First-principles data

1. a-InGaZnO (In:Ga:Zn = 2:1:2), O atom (of a hydroxyl; neighbours Zn at 2.03 Å (which has 5 O), Zn at 2.20 Å (4 O), In at 2.28 Å (5 O); H at 0.968 Å; 0.97 Å from the defect) at interstitial H (charge +1; as a hydroxyl; nearest metals Zn at 2.5 Å, Zn at 2.6 Å, In at 2.8 Å, In at 2.8 Å and In at 3.2 Å): r2SCAN (remark: such values missed their lab check; a learned potential made the glass; includes a lasting rearrangement of the glass) ¹⁷O C_Q -5.92 MHz, EFG asymmetry parameter η 0.51
2. RuSi (ruthenium monosilicide) (space group Pm-3m), migration of the I interstitial, at the energy minimum I displaces one Si atom and sits on its lattice site: r2SCAN + harmonic transition-state theory (remark: not checked against measurements; the small cell strains the interstitial, raising its energy; the small cell strains the saddle, raising its energy; one saddle of the network is mostly a move of host atoms, with an assumed prefactor; most of the impurity would be trapped at vacancies, so a measured diffusivity would be lower) log10 of the diffusion coefficient in m²/s at 100 °C -32.0, log10 of the diffusion coefficient in m²/s at 400 °C -21.1, log10 of the diffusion coefficient in m²/s at 800 °C -16.1, Arrhenius activation energy Ea of diffusion at 400 °C 1.80 eV, log10 of the diffusion pre-exponential factor D0 (m²/s) at 400 °C -7.7
3. monoclinic HfO2(001) film on an amorphous SiO2 substrate, O atom (bonded to 1 O at 1.44 Å and 2 Hf at 2.05 to 2.65 Å; 3.1 Å from the defect's centre; 0.3 Å into the monoclinic HfO2 from the interface) at Y on Hf's site (charge +1; 1.0 Å into the monoclinic HfO2 from the interface) in a stack: HSE06 (remark: one small model of the interface) IAO atomic charge of oxygen in the electronic ground state -0.39 e
4. β-Si3N4(0001) terminated with 6.0 NH2 and 6.0 NH groups per nm², reaction N-Ti(NH2)(NMe2)2* + NH3 → N-Ti(NH2)2(NMe2)* + HNMe2 (co-reactant's ligand exchange; following N-H* + Ti(NMe2)4 → N-Ti(NMe2)3* + HNMe2 and then N-Ti(NMe2)3* + NH3 → N-Ti(NH2)(NMe2)2* + HNMe2; the grafted Ti is bonded to one NH of the surface), 1.50 nm² supercell: r2SCAN+rVV10 (remark: this method missed its lab check on barriers) barrier height ΔE‡ referenced to the adsorbed reactant state 0.93 eV, energy of the activated complex with the isolated reactants taken as zero 0.57 eV, reverse barrier height measured from the adsorbed product state 0.35 eV, overall barrier Eb (biggest climb from any state to a downstream state, up to and including desorption) 0.93 eV
5. gas-phase reaction [RhCl(PF3)2]2 → 2 RhCl(PF3)2: ωB97M(2)//PBE0-D3(BJ) (remark: not checked against measurements) enthalpy of dissociation at 298 K 269.5 kJ/mol
6. bare α-quartz SiO2(0001) closed by siloxane bridges, etch step (*O)2SiF2 + HCl(g) → (*O)SiClF2 + *OH (HCl breaking the Si-O back bond; once the site has reacted with 2 HF), 1.44 nm² surface cell: HSE06-D3(BJ)//r2SCAN+rVV10 (remark: one edge is a state of the slab's back) calculated energy gap Eg of the thin slab with its surface states prior to the reaction 7.52 eV, HOMO level of the slab before the etch step (E_vac = 0) -9.76 eV, energy of the lowest unoccupied state of the initial slab, referenced to vacuum -2.25 eV, calculated band gap of the thin slab at the transition state, including surface states 6.50 eV, calculated post-reaction thin-slab bandgap (products adsorbed, surface states included) 7.32 eV
7. CH2CC on the Al/Cu-terminated (101) facet of the θ phase of CuAl2: optB88-vdW//rev-vdW-DF2 (remark: the same calculation in rev-vdW-DF2 missed its lab check) formation energy (reference species: CH4(g), H2(g)) 4.17 eV
8. clean W(110) surface, band of the bend of CH bonded to two C and Ru (mixed with the C-C stretch of CH bonded to two C and Ru; the 4th highest in wavenumber of 6 such; 2 modes per cell) at the reacting site after the step RuCp2 → Ru(C5H5)* + C5H5*, cell area 1.1 nm²: rev-vdW-DF2 (remark: not checked against measurements; the product may have lower forms) IR intensity per cell with the field normal to the surface 0.1 km/mol
9. SiC (space group P63mc), (11-20) surface, 4H polytype, 15.4 Å slab, relaxed in the 1×1 cell, cut between atomic planes 1.54 Å apart, with Si and C outermost on both sides, for the Si atom 1.49 Å below the outermost atom: r2SCAN vertical shift from the bulk lattice site (positive towards the vacuum) 0.08 Å, displacement parallel to the surface from the ideal bulk site 0.01 Å, q_Bader 2.76 e, d_min(Si-C) 1.858 Å
10. Pd-for-Zr substitution in amorphous Ni50Zr50, unweighted average over sites: r2SCAN (remark: this method missed its lab check; a learned potential made the glass; only 1 site gave a value; sites were chosen for an easy hop of the host's atom) vacancy-hop activation energy relative to Zr self-diffusion (migration barrier difference minus binding energy) 0.58 eV
11. polar orthorhombic (Pca21) ZrO2 with La on 6.25% of the cation sites and H on 3.12% of the anion sites, zero external stress, single Zr30La2O62H2 SQS cell, lowest-lying free (unconstrained) switching path found, 32-f.u. cell: HSE06 on r2SCAN+rVV10 geometries calculated E_gap (at the transition state) 5.25 eV
12. ZB indium phosphide, Ni interstitial, defect charge +1, spin moment 1 μB, 1×10²⁰ defects per cm³, phonon-electron scattering not included: HSE06 (partly with r2SCAN force constants) + T-matrix and Boltzmann transport (remark: the same calculation in r2SCAN missed its lab check on dopants that give free carriers; the defect's scattering is probably a little low; leaves out scattering by the defect's spin or reorientation; from a small supercell, whose images affect the defect strongly) phonon thermal conductivity at 300 K including only the defect's force-constant perturbation and not its mass 32.6 W/m·K
13. perovskite-type SrTiO3/CaTiO3 superlattice with (110) interfaces, 3 and 1 cation planes in turn, stress-free, space group Pnc2, pseudocubic axes a ≤ b, single domain at 0 K and fixed strain: r2SCAN+rVV10 with PBEsol's Born charges and ε∞ (remark: this method missed its lab check; a very soft mode makes the permittivity uncertain normal to the layers; the cell is polar, so this may be a frozen ferroelectric's response; omits the quantum motion that keeps real SrTiO3 non-polar) mean static relative permittivity 314, static permittivity ε⊥ perpendicular to the layers 474, static dielectric constant along a 424, static dielectric tensor component εbb 424, c-axis static dielectric constant 92.6
14. added hydrogen atom in amorphous Ru72B28, one structural model, bottleneck (highest saddle) of the easiest percolating pathway, distances to Ru: 1.69, 1.70, 1.78 Å, zero-point energy neglected: RPBE on rescaled r2SCAN geometries (remark: the same calculation in r2SCAN missed its lab check on diffusion barriers; for H in metallic glasses such barriers are mostly above the measured ones; a learned potential made the glass) activation energy for permeation per atom relative to H2 gas 0.83 eV, diffusion activation energy ED 0.76 eV
15. amorphous In-Ga oxide (In:Ga = 1:2), O atom (neighbours Ga at 1.81 Å (which has 5 O), Ga at 1.87 Å (5 O), In at 2.05 Å (7 O)), defect-free, quenched sample 1, 1 eV broadening, energy scale calibrated to ZnO's measured peak: r2SCAN with half a core hole (remark: such values missed their lab check; a learned potential made the glass) rising-edge energy at 0.25 Mb in the O K-edge absorption spectrum 532.61 eV, normalized first moment of the O K-edge XAS spectrum over 528–548 eV 539.54 eV, location of the 1st of 3 maxima in the O K-edge absorption cross-section 535.3 eV, hν at the 2nd of 3 O K-edge absorption maxima 538.4 eV, O K-edge XAS peak energy E_peak (3rd of 3) 540.7 eV
16. AlN in the amorphous state, reaction Al-N + H2S → Al-SH + H-N of one molecule with one Al-N bond, for one 1.84 Å bond chosen for a low-energy transition state, attacked Al bonded to 4 N, leaving N bonded to 4 Al at 87°, 119° and 125° to that bond: r2SCAN+rVV10 (remark: this method missed its lab check on reaction energies; a learned potential made the glass; other bonds change too; the search is unsure in glasses with a metal; the attacked bond doesn't fully break) ΔGr (T = 25 °C, pi = 1 bar for every gas) 1.29 eV, ΔGr (T = 400 °C, pi = 1 bar for every gas) 1.99 eV, ΔGr (T = 900 °C, pi = 1 bar for every gas) 2.89 eV
17. wurtzite AlN containing 25 at.% iron relative to total cations, unstressed single-domain crystal, disorder represented by a single Al36Fe12N48 quasirandom cell: r2SCAN (remark: not checked against measurements; an electronic state is unsure) elastic stiffness constant C11 360 GPa, elastic stiffness constant C12 142 GPa, elastic stiffness constant C13 120 GPa, elastic stiffness constant C33 339 GPa, elastic stiffness constant C44 102 GPa
18. gaseous Hf(NEt2), name: (diethylamido)hafnium: G0W0@ωB97X-D3(BJ)//ωB97X-D3(BJ) (remark: not checked against measurements) negative of the energy of occupied level 7 relative to vacuum, counted from the highest, degenerate levels grouped 12.8 eV, negative of the energy of occupied level 8 relative to vacuum, counted from the highest, degenerate levels grouped 13.2 eV, negative of the energy of occupied level 9 relative to vacuum, counted from the highest, degenerate levels grouped 13.6 eV, negative of the energy of occupied level 10 relative to vacuum, counted from the highest, degenerate levels grouped 14.4 eV, negative of the energy of occupied level 11 relative to vacuum, counted from the highest, degenerate levels grouped 14.6 eV, negative of the energy of occupied level 12 relative to vacuum, counted from the highest, degenerate levels grouped 16.3 eV
19. polar orthorhombic (Pca21) ZrO2 with Er on 6.25% of the cation sites and compensating vacancies on 1.56% of the O sites, (001) film at 0% biaxial strain, one quasi-random Zr30Er2O63 cell, lowest unconstrained path found for polarization reversal in 32 formula units: HSE06 on r2SCAN+rVV10 geometries (remark: 4f levels left out) calculated E_gap (at the transition state) 5.27 eV
20. RhSi (space group Pnma), Zn migration by the vacancy mechanism, on Si's site, paired with a vacancy of Si, axes b < a < c: RPBE on r2SCAN geometries (remark: not checked against measurements; activation energies built on it missed their lab check) diffusion barrier along [010] 0.74 eV, upper bound on the migration barrier for three-dimensional diffusion 1.63 eV, energy of the highest solute–vacancy exchange transition state above the lowest-energy solute–vacancy pair 0.55 eV
21. amorphous In-Ga-Zn oxide (In:Ga:Zn = 4:1:1), In atom (bonded to 6 O at 2.10 to 2.48 Å), defect-free, quenched sample 5: HSE06 on r2SCAN geometries (remark: such values missed their lab check, which had only other elements; a learned potential made the glass; the sign means little, as η is near 1) ¹¹⁵In quadrupolar coupling constant C_Q 187 MHz
22. bare tetragonal W2N(001), of the β-Mo2N type, etch step *W + *NH2 + HF(g) → *W-F + NH3(g) (HF turning NH2 into NH3; once the site has reacted with 2 HF), 1.46 nm² cell: rev-vdW-DF2//r2SCAN+rVV10 (remark: not checked against measurements; its electronic state is in doubt; the surface is metastable, as it has a lower form) adsorption energy before reaction (negative if bound) -0.72 eV, reaction energy from the separated reactants to the separated products 0.53 eV, energy of the adsorbed products relative to the separated reactants, before desorption -1.28 eV
23. amorphous GaZnO_x (Ga/Zn = 2/1), O atom (bonded to 2 Ga and 2 Zn; 3.74 Å from the defect) at an O vacancy holding one H (charge +1; as H on metal; the missing O was bonded to 2 Ga and 1 Zn; nearest metals Ga at 1.7 Å, Zn at 1.8 Å, Ga at 3.0 Å, Zn at 3.3 Å and Ga at 3.5 Å): r2SCAN (remark: such values missed their lab check; a learned potential made the glass) ¹⁷O C_Q -2.61 MHz, EFG asymmetry parameter η 0.75
24. the second transition state in the aqueous oxidation of the Si-H bond of SiH(SiH3)2-H (a cluster model of silicon) by H2O2, 2 further explicit waters, etchant at 1 mol/L, multistep oxidation; at this point: H-O forms, Si-H breaks and O-O breaks: B3LYP-D4/C-PCM silicon–hydrogen separation along the bond to the leaving group 1.558 Å, unsigned wavenumber of the imaginary mode 656 cm⁻¹